DFT results

Task: estimate the DD-RSH-CAM result for a vacancy on the O sublattice in MgS2O7 (magnesium pyrosulfate) (space group P-1) (Wyck. 2i, x/a = 0.22, y/b = 0.52, z/c = 0.86) (remark: From another starting structure this defect rearranged the whole cell, so a lower form exists, its energies are upper limits, and its levels may be wrong).
Answer: transition level above valence band (-1/-2) 8.17 eV and transition level below conduction band (-1/-2) 3.27 eV

Task: estimate the r2SCAN+rVV10 with HSE06 band edges result for Ho on Cd's site in Cd4SeS3 (space group Pmn21) (site 2a at 0 0.16 0) (remark: 4f levels left out).
Answer: transition level above valence band (+1/0) 2.02 eV and transition level below conduction band (+1/0) 0.03 eV